* the gas-phase reaction SnMe3I → SnMe3 + I: ωB97M(2)//PBE0-D3(BJ) bond dissociation energy at 298 K (as an enthalpy) 300.2 kJ/mol
* quartz (silicon(IV) oxide) [P3₂21, No. 154], nitrogen substituting for oxygen, total spin moment of 1 μB in the 0 charge state and 0 μB in the -1 charge state: DFT (r2SCAN) (remark: such barriers missed their lab check, and real ones can be far lower) classical barrier to electron trapping by the defect in charge state 0, from configuration-coordinate curves 1.10 eV, electron capture barrier from Marcus theory (initial charge state 0) 1.18 eV, Marcus activation energy for hole capture by the defect in charge state -1 0.53 eV
* beta-trisilicon tetranitride [P6₃/m, No. 176], phosphorus substituting for nitrogen, nitrogen site having 3 silicon neighbours, mean distance 1.73 Å, excess of spin-up over spin-down worth 1 μB at charge +1 and 0 μB at charge 0, charge 0 relaxed to a metastable form: hybrid DFT (HSE06) (remark: one charge is never the lowest (negative U); such energies were too low in their lab check) vertical emission energy for radiative capture of an electron by the defect in charge state +1 2.97 eV, E_opt (vertical), electron photoionization to the conduction band from charge 0 4.52 eV, vertical emission energy for radiative capture of a hole by the defect in charge state 0 1.25 eV, vertical hole photoionization energy of the defect in charge state +1 2.80 eV
* bare a-InGaZnO₄ surface, F atom (bonded to Zn and In of the surface) of reacted HF (split into F (on In and Zn) and H (on O)), at a coverage of 0.86/nm²: r2SCAN ΔSCF on r2SCAN+rVV10 geometries (remark: its lab check passed, but had no case like this; one small patch, and a learned potential made the glass; other products may be lower) EB(F 1s) (adsorbate-free surface E_vac = 0, calibrated to one experimental line) 690.76 eV
* wurtzite BeO [P63mc], interstitial H, with the pure elements as reservoirs: r2SCAN with HSE06 band edges (remark: not checked against measurements) E_form (EF at midgap) 2.79 eV, q minimizing the formation energy E_f(q) at EF = Eg/2 above the VBM 1 e
* Si(111), with one H on each top Si atom, etch step (*Si)3SiH + HF(g) + NH3(g) → (*Si)3SiF + H2(g) + NH3(g) (HF replacing H, with NH3 as the proton's relay), 1.15 nm² cell: RPBE//r2SCAN+rVV10 (remark: not checked against measurements) combined adsorption energy of the two reactant molecules before reaction (negative = exothermic) -0.36 eV, ΔE_rxn (separated reactants → separated products) -0.85 eV, energy of the adsorbed product state with respect to the separated reactants -0.85 eV, desorption energy (E_des) of both product molecules 0.01 eV
* amorphous HfO2, one H2 molecule, at one cell's lowest site, centred 2.41 Å from the nearest atom of the undisturbed glass, closest contact H to O 2.20 Å, at rest: r2SCAN+rVV10 (remark: a learned potential made the glass; for the intact gas, which may also react with the glass) highest harmonic normal-mode frequency of the gas species with the glass network fixed 4150 cm^-1, 2nd largest harmonic wavenumber of the guest species with the host immobilized 800 cm^-1, 3rd highest harmonic frequency from the guest-only partial Hessian 610 cm^-1, harmonic vibrational frequency of the guest's 4th highest mode with the glass atoms frozen 530 cm^-1, harmonic vibrational frequency of the guest's 5th highest mode with the glass atoms frozen 490 cm^-1, harmonic vibrational frequency of the guest's 6th highest mode with the glass atoms frozen 320 cm^-1
* cobalt monoaluminide [Pm3̄m, No. 221], unsupported Ø 0.96 nm nanowire with [100] axial orientation, made, 18 atoms/cell, cell formula Al₉Co₉, 300 K, I ∥ wire axis: r2SCAN on rescaled PBEsol geometries (remark: not checked against measurements) ballistic conductance at -0.2 eV relative to the Fermi level 6.49 G₀, ballistic conductance at -0.1 eV relative to the Fermi level 6.71 G₀, ballistic conductance at +0.1 eV relative to the Fermi level 7.06 G₀, ballistic conductance at +0.2 eV relative to the Fermi level 6.97 G₀
* sinoite (disilicon dinitride oxide), silicon monovacancy, charge -1, spin 1/2, about C1 symmetry, nucleus: O with 2 Si at 1.63 to 1.81 Å, 3.05 Å from the atom with the most spin: r2SCAN on HSE06 geometries (remark: this charge is never the stable one; in a test radical the isotropic part was over 25% off the all-electron value) ¹⁷O A_iso -8.74 MHz, axial component of the ¹⁷O hyperfine tensor, (A∥ − A_iso)/2 -2.83 MHz
* gaseous BF2(OH2)⁻, in loosely held pieces, anion of: aquadifluoroboron: ωB97M-V//ωB97X-D3(BJ) ground-state multiplicity 1
* WC-type tantalum(III) nitride: PBEsol + Boltzmann transport (remark: the same calculation in r2SCAN missed its lab check) ρph along the a axis at 373 K 32.3 μΩ cm, phonon-limited electrical resistivity along c at 373 K 48.2 μΩ cm, ρph,avg at 373 K (average over directions) 36.3 μΩ cm
* amorphous InGaZnO_x (In/Ga/Zn molar ratio 3/1/2), O atom (bonded to 3 In and 1 Ga; to 2 In and 1 Ga without the defect; 3.51 Å from the defect) at an O vacancy (charge 0; the missing O was bonded to 1 In, 1 Ga and 2 Zn; nearest metals Ga at 1.7 Å, In at 1.9 Å, Zn at 2.4 Å, Zn at 2.9 Å and Zn at 2.9 Å): DFT (r2SCAN) (remark: such values missed their lab check; a learned potential made the glass; includes a lasting rearrangement of the glass) nuclear quadrupole coupling constant C_Q of ¹⁷O -2.44 MHz, η (EFG) 0.73
* reaction of H₃O⁺(aq) with the SiGe model cluster Si(GeH₃)(OH)₂-GeH₃ that hydrolyzes the Si–Ge bond, with 3 extra water molecules treated explicitly, 1 mol L⁻¹ etchant, direct pathway involving no adduct: ωB97M-V/SMD//B3LYP-D4 (remark: this method missed its lab check; the change with temperature is unreliable; probably too high, as the hydronium must stay beside the bond; ωB97M-V's barriers for Ge and SiGe are far above those from measured etch rates) Gibbs free energy barrier at 80 °C (largest rise from the reactants or any preceding minimum) 136.3 kJ/mol, common logarithm of the transition-state theory (TST) rate per bond per second in 1 molar etchant at 80 °C -7.3, Gibbs free energy barrier at 160 °C (largest rise from the reactants or any preceding minimum) 154.4 kJ/mol, common logarithm of the transition-state theory (TST) rate per bond per second in 1 molar etchant at 160 °C -5.7
* amorphous oxide of In and Zn in the atomic ratio 5:1, In atom (bonded to 6 O; 2.61 Å from the defect) at interstitial H (charge +1; as a hydroxyl; nearest metals In at 2.4 Å, Zn at 2.5 Å, In at 2.6 Å, Zn at 2.9 Å and In at 3.2 Å): DFT (r2SCAN) (remark: not checked against measurements; a learned potential made the glass; without the cell's charged background, about 0.2 eV higher per unit of positive charge; with the core hole its sign may differ) ΔEB(In 1s, initial state) with respect to the pristine-film In average 0.21 eV, initial-state contribution to the In 1s binding energy shift, referenced to the same atom with no defect present 0.11 eV
* Pt₅P₂ [C2/c, No. 15], r2SCAN-relaxed structure, b < c < a: HSE06 + Boltzmann transport with a constant relaxation time (remark: the same calculation in r2SCAN missed its lab check on Hall coefficients for a constant mean free path; a component's sign depends on the scattering that is assumed) ordinary RH at 295 K (low-field limit, directional average, negative if electron-like) 1.31 ×10⁻¹⁰ m³/C
* interstitially incorporated Ru in amorphous Zn₂SiO₄, q = -1, EF = Eg/2 above the VBM, average of the lowest-energy sites of all cells: HSE06 on r2SCAN geometries (remark: not checked against measurements; a learned potential made the glass; charge or spin leaves the guest in some cells; an electronic state is unsure) solution energy with a gas-phase Ru atom as reference -0.29 eV
* gas-phase dissociative electron attachment e⁻ + PbMe → Pb⁻ + CH3: PBE0-D3(BJ)//ωB97X-D3(BJ) (remark: not checked against measurements) Eth (thermochemical, 0 K) 1.04 eV
* gaseous HfCp(OMe)⁺, doublet, cation of: (cyclopentadienyl)(methoxo)hafnium: ωB97X-D3(BJ) zero-point vibrational energy (ZPVE) 3.461 eV
* AlN(112̄0) surface without adsorbates, reaction Sc (adatom) + Al (top layer) → Sc (top layer) + Al (adatom) (incorporation of an adatom), in-plane supercell area 1.07 nm²: r2SCAN+rVV10 (remark: includes a rearrangement of the surface) Bader charge of the Sc atom (in the top layer) 1.89 e
* the reaction SiH4* → SiH3* + H* on Ru/Si-terminated CsCl-type RuSi(110): harmonic transition-state theory on rev-vdW-DF2 (remark: this method missed its lab check on barriers; it probably has a faster way to split) log10(kf/s⁻¹) at 200 °C 10.1, log10(kf/s⁻¹) at 300 °C 10.7, log10(kf/s⁻¹) at 400 °C 11.2, log10 of the site-normalized backward rate constant in s⁻¹ at unit coverages, 300 °C 10.2, common logarithm of the reaction probability per molecule striking the surface from the gas at 300 °C 0.0
* β2(2×4) GaAs (001) slab with an otherwise bare surface, reaction H* + H* → H2(g) (recombinative desorption) at a threefold atom at the trench's edge and the dimer atom that it bears (Ga-H and As-H), in-plane supercell area 2.55 nm²: r2SCAN+rVV10 (remark: this method missed its lab check on barriers; a higher saddle may lie on the way) energy barrier 1.56 eV, reverse reaction barrier relative to the adsorbed product state 1.34 eV
* C [Fd-3m], interstitial C next to interstitial H, charge +1, Cs symmetry, local vibrational mode: the highest of 6 found about its light atoms, mainly a stretch of C-H: RPBE at r2SCAN's lattice wave number within the harmonic approximation 3712 cm^-1
* amorphous Al2O3 with 7.2 OH per nm², MoO2Cl2 adsorbed on a full inhibitor layer of butylphosphonic acid (bound by BuPO3H2 + OH* → PC4H10O3* + H2O; 5.4 per nm²), less one molecule per cell,, 1.11 nm² cell: r2SCAN+rVV10 (remark: one patch of a glass that a learned potential made; the reference layer relaxed to a lower form; the slab has a lower form) closest approach of the molecule's Cl to any inhibitor H atom 2.07 angstrom, closest approach of the molecule's Mo to any inhibitor O atom 2.06 angstrom, elevation of the precursor's Mo above the highest non-hydrogen atom of the undisturbed layer -2.8 angstrom, net Bader charge of the adsorbed molecule -0.16 e
* isolated neutral V–Sr atom pair, lowest state identified, spin-unrestricted SCF: scalar-relativistic LDA (remark: unlike r2SCAN's) excess of α over β electrons at an interatomic distance of 0.5 Å 1, excess of α over β electrons at an interatomic distance of 1.6 Å 3
* isolated neutral Rb–Rh atom pair, ΔE = E_pair − ΣE_atom, lowest electronic state identified: scalar-relativistic MP2 (remark: not checked against measurements; less sure, as one determinant describes the pair poorly) two-body interaction energy at 2.2 Å separation -0.637 eV
* hydrogenated amorphous silicon carbonitride (SiCN:H) with 21% H (modelled as Si46N32C26H28), one Ne atom, at one cell's bottleneck, in a ring of 11 Si, 5 C and 6 N atoms, centred 1.83 Å from the nearest atom of the undisturbed glass, closest contact Ne to H 1.97 Å: transition-state theory on r2SCAN+rVV10 (remark: not checked against measurements; the glass is a bond-switching model; uncertain by an order of magnitude or more; a real film may be far more permeable) log10 of that cell's dilute-gas permeability in mol/(m s Pa) at 25 °C -17.9, log10 of that cell's dilute-gas permeability in mol/(m s Pa) at 200 °C -16.3, log10 of that cell's dilute-gas permeability in mol/(m s Pa) at 400 °C -15.5
* entrance-channel complex of the gas-phase MoO₂Br₂ + Al(CH₃)₃ → MoO₂(CH₃)Br + Al(CH₃)₂Br exchange reaction, S = 0: ωB97X-D3(BJ) Mo-Br bond length (bond that breaks during the reaction) 2.36 angstrom, Mayer bond order of the Mo–Br bond broken in the reaction 1.11, Al-C bond length (bond that breaks during the reaction) 1.98 angstrom, Mayer bond order of the Al–C bond broken in the reaction 1.00, r(Mo–C) for the bond made in the reaction 3.55 angstrom, bond order (Mayer) of the Mo–C bond formed on going from reactants to products 0.05
* substitutional Cl on the Al sublattice at the Σ7 (321)/[1̄11] STGB in CsCl-type RuAl, one segregated atom for every 1.00 nm² of boundary: RPBE (remark: not checked against measurements) Rice-Wang change in cleavage work per impurity atom (negative when embrittling), impurity at its minimum-energy site on either cleaved surface -3.59 eV
* Y-doped wurtzite Al₀.₆₇Sc₀.₃₃N with Y on 16.7% of cation sites, (0001) film, εxx = εyy = -1%, single SQS cell (Al₂₄Sc₁₆Y₈N₄₈): r2SCAN+rVV10 effective coordination number (ECN) of Al 3.9, d_mean(Al), bond length 1.914 angstrom, effective coordination number (ECN) of Sc 4.0, d_mean(Sc), bond length 2.092 angstrom, effective coordination number (ECN) of Y 4.1, d_mean(Y), bond length 2.223 angstrom
* clean (110) surface of tungsten, reaction [C2H5S]* + Hf(NMe2)4 → NMe2* + [C2H5S]Hf(NMe2)3 (Hf(NMe2)4 = tetrakis(dimethylamido)hafnium) at a full inhibitor layer of diethyl sulfide (bound by Et2S → C2H5S* + C2H5*; 2.7 per nm²), lateral cell area 1.48 nm², under 10 Pa of gas: transition-state theory on r2SCAN+rVV10 (remark: not checked against measurements; from a constrained structure, not a true saddle; the constraint may raise the top; with estimated vibrations) log10(A / s⁻¹) for the reaction from the adsorbed state at 250 °C 8.5, base-10 logarithm of the unimolecular rate constant from the adsorbed state in s⁻¹ at 250 °C -11.8
* bond-breaking step that turns adsorbed CH₃C(CH)CH₂ into adsorbed CH₂C(CH)CH₂ plus hydrogen adatom on Al/Ir-terminated IrAl(110): RPBE//rev-vdW-DF2 (remark: not checked against measurements) reaction energy with each species adsorbed separately 0.59 eV
* unimolecular gas-phase decomposition of TaCl₂(OH) to TaCl₂ + OH: ωB97M-V//ωB97X-D3(BJ) (remark: not checked against measurements; a ground state's spin is unsure; spin-contaminated) 0 K bond dissociation energy 5.56 eV